{"formula": "spinel Ni2GeO4", "case": "+2% biaxial strain in the (001) plane", "xc": "PBEsol", "theoretical VBM–CBM gap [eV]": 0.56}
{"formula": "PtCu2Al4", "sg": "Cmmm", "xc": "r²SCAN+SOC", "theoretical VBM–CBM gap [eV]": 0.00}
{"formula": "B5N3PAs", "sg": "Imm2", "case": "at 6 GPa", "xc": "GW (G0W0 from HSE06)", "theoretical VBM–CBM gap [eV]": 1.53}
{"formula": "Ga3NPSb", "sg": "P1", "xc": "SG4", "theoretical VBM–CBM gap [eV]": 0.00}
{"formula": "Ti4GaN2S", "sg": "P-6m2", "xc": "TM", "theoretical VBM–CBM gap [eV]": 0.00}
{"formula": "Ca6ZrSe8", "sg": "Fm-3m", "case": "-1.5% biaxial strain in the (001) plane", "xc": "HSE06", "theoretical VBM–CBM gap [eV]": 2.51}
{"formula": "Y2C3N6", "sg": "C2/m", "case": "-1.2% biaxial strain in the (001) plane", "xc": "AM05", "theoretical VBM–CBM gap [eV]": 2.41}
{"formula": "PtIrGe2", "sg": "Pmc2_1", "xc": "r²SCAN+rVV10", "theoretical VBM–CBM gap [eV]": 0.00}
{"formula": "Ga3AlBAs5", "sg": "Imm2", "xc": "HSE06", "theoretical VBM–CBM gap [eV]": 1.28}
{"formula": "Ca4Ta2O9", "sg": "P6_3/m", "xc": "HSE06", "theoretical VBM–CBM gap [eV]": 6.13}
{"formula": "HfGe2", "sg": "Cmcm", "case": "+1% uniaxial strain along [001]", "measured": "unstrained HfGe2 (Cmcm): band gap 0 eV (a metal, no gap)", "xc": "optB86b-vdW", "theoretical VBM–CBM gap [eV]": 0.00}
{"formula": "TeSe2", "sg": "R-3m", "case": "+1.5% uniaxial strain along [1-100], other dimensions held", "xc": "HSE06+D3", "theoretical VBM–CBM gap [eV]": 0.41}